Calculated properties

Task: estimate the GGA-PBE result for monoclinic yttrium oxide (No. 12).
Answer: smallest separation between any yttrium atom and another atom 2.201 Å